DFT results

Compound & Space group & Method & DOS at the Fermi level [per eV per atom] \\
\hline
Ti2Pd2Cu2InAl & P-4m2 & r2SCAN meta-GGA & 0.49 \\
Ca3YTi4O12 & Pm & r2SCAN+U & 0.16 \\
LaAu$_{2}$Ge$_{3}$ & I4/mmm & r2SCAN meta-GGA & 0.31 \\
NiRh$_{6}$Ir & P4/mmm & r2SCAN meta-GGA & 1.07 \\